Computed values

compound	system	functional	remark	+1/-1 trap level above the valence band edge of amorphous HfO₂ [eV]
interstitial H near the interface of amorphous HfO2 on amorphous SiO2	2.3 Å into the amorphous SiO2 from interface 2, bonded to 1 O at charge +1, bonded to 1 Si at charge -1	r2SCAN	one site in one model; not converged with the cell's size; its depth differs with its charge; the same calculation in HSE06 missed its lab check	2.86